Calculated properties

- (110)-oriented RhCo surface (I4₁/amd), 10.2 Å film: PBEsol density of states within about 0.2 eV of the Fermi energy 1.729 states/eV per atom, spin polarization around the Fermi energy -12.11 %, largest atomic spin magnetic moment 1.954 Bohr magnetons